Computed values

Within HSE06 ΔSCF on r2SCAN geometries, an In atom (with a share of the trapped electrons; neighbours O at 2.13, 2.19, 2.38 and 2.61 Å; nearest metal Zn at 2.94 Å; 2.87 Å from the defect) at interstitial H (charge -1; as a hydroxyl; nearest metals Ga at 2.4 Å, Ga at 2.6 Å, Zn at 2.9 Å, In at 2.9 Å and Zn at 3.0 Å) in amorphous InGaZnO4 (remark: not checked against measurements; a learned potential made the glass; it may ionize in a larger cell; metals trap two of the electrons, and in HSE06 such forms are almost never as stable as charge +1; includes a lasting rearrangement of the glass; without the cell's charged background, about 0.2 eV higher per unit of positive charge) is found to have an EB(In 3d) − ⟨EB(In 3d, defect-free film)⟩ of -1.19 eV.